When the band of the O-H stretch of hydrogen-bonded OH bonded to Hf (one mode per cell) at the reacting site before the step O-H* + O-Hf(OH)3* → (O)2Hf(OH)2* + H2O (earlier: HfCl4 binds at O-H and loses Cl as HCl, then H2O replaces the grafted group's Cl with OH, releasing HCl (three times)) on amorphous SiO2 surface with 4.1 OH groups per nm² (1.5 nm² surface cell) is calculated with DFT (PBEsol) (remark: one small patch, and a learned potential made the glass), the mean length of the bonds involved in the stretch is 0.978 Å.